Mg2Ir2B in P4/mbm, no. 127 was studied in DFT (r2SCAN), where its calculated E_gap equals 0.00 eV.
Within r2SCAN+rVV10, La3Ga2O2Br in I-4m2, no. 119 is found to have a calculated E_gap of 0.00 eV.